First-principles data

compound; space group; system; theory; result; experiment
InAlSiS4; I222; -; r²SCAN; "density 2.74 g/cm³; energy above competing phases 14 meV/atom; cohesive energy 4.10 eV/atom"; -
chalcopyrite CGSe; I4̄2d; -; r2SCAN+rVV10; "density 5.62 g/cm³; energy above competing phases -41 meV/atom; cohesive energy 3.70 eV/atom"; density = 5.56 g/cm³ (chalcopyrite), cohesive energy = 3.456 eV per atom (mass spectrometry)
Lu2Rh3Ge5; C2/c; no spin; r²SCAN; "density 9.80 g/cm³; cohesive energy 5.18 eV/atom; states at Fermi level 0.44 per eV per atom"; -
Ni₃₂Ge₈Si₈C; Pm; spin polarisation off; r²SCAN; "density 7.99 g/cm³; cohesive energy 4.91 eV/atom; states at Fermi level 0.26 per eV per atom"; -
C15 SrIr₂; -; -; r²SCAN; "density 13.73 g/cm³; cohesive energy 5.67 eV/atom; states at Fermi level 0.63 per eV per atom"; -
Lu₂Cu₂In; P4/mbm; -; r²SCAN; "density 10.00 g/cm³; energy above competing phases -40 meV/atom; cohesive energy 4.20 eV/atom; states at Fermi level 0.68 per eV per atom"; -
BaCO3; Pmmn; -; r²SCAN; "density 4.93 g/cm³; energy above competing phases 47 meV/atom; cohesive energy 6.04 eV/atom"; BaCO3 (witherite, Pnma): density = 4.29 g/cm³
mercury(II) chromate; Cmcm; -; r2SCAN+rVV10; "density 6.02 g/cm³; energy above competing phases 11 meV/atom; cohesive energy 3.99 eV/atom"; HgCrO4 (monoclinic): density = 6.06 g/cm³ (298 K)
Zr₂WPd; Fm3̄m; spin polarisation off; r2SCAN+rVV10; "density 10.76 g/cm³; cohesive energy 6.41 eV/atom; states at Fermi level 0.433 per eV per atom"; -
A-type dieuropium trioxide; -; -; r²SCAN; "density 8.15 g/cm³; energy above competing phases 26 meV/atom; cohesive energy 5.69 eV/atom"; "Eu2O3 (Ia-3): density = 7.42 g/cm³ (approximate); Eu2O3 (monoclinic, C2/m): cohesive energy = 5.69 eV per atom (atomization enthalpy at 298 K, thermochemical cycle)"
AcPtSi; I4₁md; -; r²SCAN; "density 10.48 g/cm³; energy above competing phases -59 meV/atom; cohesive energy 5.80 eV/atom; states at Fermi level 0.62 per eV per atom"; -
NiIr2Zn; I-4m2; -; r²SCAN; "density 16.17 g/cm³; energy above competing phases 58 meV/atom; cohesive energy 5.17 eV/atom; states at Fermi level 0.58 per eV per atom"; -
TiNb₄GaSn₂; I4/mcm; -; r²SCAN; "density 8.31 g/cm³; energy above competing phases -5 meV/atom; cohesive energy 5.32 eV/atom; states at Fermi level 0.68 per eV per atom"; -
Cs₂Ba₂Mg₃(CO₃)₆; R3̄; -; r²SCAN; "density 3.79 g/cm³; energy above competing phases 23 meV/atom; cohesive energy 5.67 eV/atom"; -
beta-calcium tetraborate; -; -; r²SCAN; "density 3.35 g/cm³; energy above competing phases 2 meV/atom; cohesive energy 6.69 eV/atom"; -
CuCdI₃; P3̄1m; -; r2SCAN+rVV10; "density 5.69 g/cm³; energy above competing phases 29 meV/atom; cohesive energy 2.44 eV/atom"; -